Simulation summary

C10H13IO5S in P-1 by r2SCAN+rVV10 → S 3p electron count per atom (filled states) 2.7, barycentre of the filled part of the S 3p band referenced to the valence band edge Ev -4.59 eV, I 5p electron count per atom (filled states) 2.5, barycentre of the filled part of the I 5p band referenced to the valence band edge Ev -5.08 eV
Ti6C4P in Cmcm by r2SCAN → Ti 3d electron count per atom (filled states) 2.8, Ti 3d-band center vs. EF (occupied states) -2.83 eV, C 2p electron count per atom (filled states) 3.4, C 2p-band center vs. EF (occupied states) -3.36 eV, P 3p electron count per atom (filled states) 3.9, P 3p-band center vs. EF (occupied states) -4.16 eV
AgSnSe2 in P4/mmm by r2SCAN → Ag 4d electron count per atom (filled states) 9.8, Ag 4d-band center vs. EF (occupied states) -3.72 eV, Sn 5s electron count per atom (filled states) 1.7, Sn 5s-band center vs. EF (occupied states) -6.39 eV, Sn 5p electron count per atom (filled states) 1.9, Se 4p electron count per atom (filled states) 4.6
C10H7Br3N2O in P-1 by r2SCAN+rVV10 → N 2p electron count per atom (filled states) 2.9, barycentre of the filled part of the N 2p band referenced to the valence band edge Ev -4.87 eV, Br 4p electron count per atom (filled states) 5.1, barycentre of the filled part of the Br 4p band referenced to the valence band edge Ev -1.88 eV
Sc2InB2 in Cmmm by r2SCAN → Sc 3d electron count per atom (filled states) 1.9, Sc 3d-band center vs. EF (occupied states) -2.14 eV, In 5s electron count per atom (filled states) 1.1, In 5s-band center vs. EF (occupied states) -6.22 eV, In 5p electron count per atom (filled states) 2.3, In 5p-band center vs. EF (occupied states) -2.77 eV
YMg5In6 in Immm by r2SCAN → Y 4d electron count per atom (filled states) 2.4, Y 4d-band center vs. EF (occupied states) -1.98 eV, In 5s electron count per atom (filled states) 1.4, In 5s-band center vs. EF (occupied states) -5.51 eV, In 5p electron count per atom (filled states) 2.7, In 5p-band center vs. EF (occupied states) -2.80 eV
ScAgGe in P-6m2 by r2SCAN → Ge 4p electron count per atom (filled states) 3.3, Ge 4p-band center vs. EF (occupied states) -3.45 eV
Nb3Ga2C in P4132 by r2SCAN → C 2p electron count per atom (filled states) 3.2, C 2p-band center vs. EF (occupied states) -4.13 eV
La9Ru2Ir4 in P-3c1 by r2SCAN → La 5d electron count per atom (filled states) 2.1, La 5d-band center vs. EF (occupied states) -2.12 eV, La 4f electron count per atom (filled states) 0.2, La 4f-band center vs. EF (occupied states) -1.89 eV, Ru 4d electron count per atom (filled states) 7.5, Ru 4d-band center vs. EF (occupied states) -1.68 eV
Sr2Pb2CuFeO6 in Pnc2 by r2SCAN+U → Fe 3d electron count per atom (filled states) 5.7, barycentre of the filled part of the Fe 3d band referenced to the valence band edge Ev -5.86 eV, O 2p electron count per atom (filled states) 5.2, barycentre of the filled part of the O 2p band referenced to the valence band edge Ev -3.01 eV
Fe2SiS4 in Pnma by r2SCAN → Fe 3d electron count per atom (filled states) 6.4, barycentre of the filled part of the Fe 3d band referenced to the valence band edge Ev -3.11 eV, Si 3p electron count per atom (filled states) 2.2, S 3p electron count per atom (filled states) 4.8, barycentre of the filled part of the S 3p band referenced to the valence band edge Ev -3.97 eV
UIr3B2 in P6/mmm by r2SCAN → B 2p electron count per atom (filled states) 2.5, B 2p-band center vs. EF (occupied states) -5.14 eV